Q: What does DFT (PBEsol) give for rutile-phase TiO₂ containing 2 Ga in place of Ti and 1 vacant O site per 8 formula units (most stable structure found, P1 symmetry, monodomain (101) film epitaxially constrained to RuO₂, axes referred to ideal rutile, evaluated at fixed strain and 0 K) (remark: the same calculation in r2SCAN+rVV10 missed its lab check; for one orientation of the dopants; undoped rutile TiO2 comes out much too soft)?
A: The mean zero-frequency dielectric permittivity ε(0) is 80.8, the zero-frequency dielectric constant for E ⊥ film plane is 84.3, the ε_a(0) is 107, the static ε_r along b is 77.7 and the static permittivity ε_c is 57.3.

Task: estimate the B2GP-PLYP-D3(BJ)//ωB97X-D3(BJ) result for the gas-phase dissociative ionization e⁻ + RuCpH(CO)2 → RuCpH(CO) + CO⁺ + 2 e⁻ (remark: not checked against measurements).
Answer: thermochemical threshold E_th(0 K) 16.70 eV

Task: estimate the B2GP-PLYP-D3(BJ)//ωB97X-D3(BJ) result for gaseous RhF5 (name: rhodium pentafluoride).
Answer: electronic energy difference E(quintet) − E(triplet) 0.45 eV

Q: What does PBEsol ΔSCF on r²SCAN+rVV10 geometries give for an F atom (bonded to Si, and to W of the surface; F-Si 1.84 Å, F-surface W 2.12 Å; one of 2 alike) of intact adsorbed SiF4 on W(110) (clean surface) (coverage 0.88 × 10¹⁴ cm⁻²) (remark: not checked against measurements; partly dissociated, with a bond stretched by over 18%; at best metastable, as a reacted form is lower)?
A: The BE(F 1s) + Φ(adsorbate-free surface) − BE(F 1s, F bonded to Si in SiF₄ gas) is -4.77 eV.